DFT results

Si₃Ge (space group P-4m2) in which V replaces 6.25% of the Ge atoms (7.5×10²⁰ cm⁻³), chemically ordered alloy, periodic neutral impurities, r2SCAN lattice of the undoped host, spin-orbit coupling neglected | DFT-r2SCAN (remark: not checked against measurements) | energy of the electron valley a fraction 0.33 from Γ toward Z, referenced to the CBM, undoped host: 0.189 eV
Si₃Ge (space group P-4m2) in which Pb replaces 1.04% of the Si atoms (3.8×10²⁰ cm⁻³), ordered alloy host, neutral periodic dopants, site surrounded by 2 Si and 2 Ge, undoped r2SCAN lattice kept, Wyckoff site symmetry mm2, no SOC | TASK on r2SCAN geometries (remark: not checked against measurements; another form is close in energy, and other methods may prefer it) | energy of the electron valley a fraction 0.33 from Γ toward Z, referenced to the CBM, undoped host: 0.254 eV | change on doping of the conduction-band valley energy at 0.33 from Γ to Z relative to EC: -0.005 eV
Si₃Ge (space group P-4m2) in which Te replaces 1.04% of the Si atoms (3.8×10²⁰ cm⁻³), ordered alloy host, neutral periodic dopants, site surrounded by 2 Si and 2 Ge, undoped r2SCAN lattice kept, Wyckoff site symmetry mm2, no SOC | LAK on r2SCAN geometries (remark: not checked against measurements; another form is close in energy, and other methods may prefer it; its carriers are neither clearly free nor bound) | energy of the electron valley a fraction 0.33 from Γ toward Z, referenced to the CBM, undoped host: 0.156 eV | change on doping of the conduction-band valley energy at 0.33 from Γ to Z relative to EC: -0.051 eV